Calculated properties

MgScPdNi [F-43m] / PET-OMat-S (machine-learned potential) / average volume per atom 16.1 A^3/atom
CN$_{2}$OS$_{2}$ [P2$_{1}$2$_{1}$2$_{1}$] / DFT-LDA (remark: doubtful) / direction-averaged hole mass m$_{h}$ (harmonic mean) 5.992 m_0
Rb$_{2}$SnHg$_{2}$Te$_{4}$ [C2/m] / DFT (PBEsol) / modulus of rigidity (Hill average) 11.14 GPa / Young's modulus E in the Hill approximation 28.42 GPa / Poisson's ratio (Voigt–Reuss–Hill average) 0.275 / longitudinal acoustic velocity (polycrystalline average) 2.383 km s⁻¹ / transverse acoustic velocity v$_{T}$ in polycrystalline form 1.327 km s⁻¹
Pt$_{2}$ZrS$_{3}$Se$_{3}$ [P3m1], at 2 GPa / rVV10 / density of states within about 0.2 eV of the Fermi energy 0.128 states/eV per atom
Ba$_{3}$Lu$_{2}$O$_{7}$ [I4/mmm] / SG4 / average volume per atom 16.5 A^3/atom
ordered KAl$_{0.5}$In$_{0.5}$Te$_{2}$ [I$\bar{4}$2m] / HSE06 hybrid DFT / C$_{13}$ 6.64 GPa / C$_{33}$ 57.87 GPa / C$_{44}$ 9.04 GPa / Poisson's ratio (Voigt–Reuss–Hill average) 0.246 / longitudinal acoustic velocity (polycrystalline average) 2.695 km s⁻¹ / transverse acoustic velocity v$_{T}$ in polycrystalline form 1.564 km s⁻¹
Nb$_{2}$RuNi [P4/mmm], on the lattice of W2RuNi / DFT (PBEsol) / lowest zone-center optical phonon frequency (negative if imaginary) 132.7 cm^-1
CoPt$_{3}$ [Pm$\bar{3}$m], +3.6% shear strain between [110] and [001] / r2SCAN+SOC (remark: doubtful: the cells may be in different spin or electronic states, so their differences needn't come from the stated change) / density of states within about 0.2 eV of the Fermi energy 0.783 states/eV per atom / maximum local spin moment 2.261 μ_B / highest atom-resolved orbital moment m$_{L}$ in absolute value 0.067 μ_B [measured: unstrained CoPt3 (L1_2 ordered, Pm-3m): ordered moment = 1.64 μB (for Co, bulk, chemically ordered, polarized neutron scattering)]